unsupported (101) nanosheet comprising 8 cationic layers of orthorhombic Pca21-ZrO2, polarization along c, 1 F⁻ adsorbed on the positive surface and 1 H⁺ on the negative surface per 37 Å² cell by HSE06 on r²SCAN+rVV10 geometries (remark: this method missed its lab check; sensitive to the arrangement of H; the k-mesh can miss a band edge) -> depth of the bulk valence band maximum below the vacuum level of the positive polar face 7.57 eV, IE from the bulk valence band edge (P⁻ face) 6.82 eV